DFT results

orthorhombic BaCaZr2O6 (Amm2) | rigid-ion Morse (force field) (remark: without LO-TO splitting) | maximum zone-center phonon frequency (no LO-TO splitting): 911 cm⁻¹
cubic MnAg2Sn (Fm-3m) | MACE-MPA-0 (machine-learned potential) (remark: without LO-TO splitting) | maximum zone-center phonon frequency (no LO-TO splitting): 132 cm⁻¹